Ba2UMnS6 (space group Fm-3m), +1.5% uniaxial strain along [110] by DFT-HSE06 => computed band gap Eg 1.3 eV